Task: estimate the PBE0-D3(BJ)//ωB97X-D3(BJ) result for the gas-phase dissociation Sc(OH)(OiPr)2 → Sc(OH)(OiPr) + OiPr (remark: not checked against measurements).
Answer: bond dissociation energy at 0 K 4.77 eV

Q: What does RPBE on rescaled r2SCAN geometries give for an extra S atom in amorphous WSi2 (in one cell, at the highest saddle of the easiest endless path, with nearby atoms Si 2.11, Si 2.12, Si 2.34, W 2.72 Å away, without zero-point energy) (remark: not checked against measurements; a most stable site has a host atom moved to another place, and a lower one may have been missed; for H in metallic glasses such barriers are mostly above the measured ones; a learned potential made the glass)?
A: The diffusion energy barrier is 3.33 eV.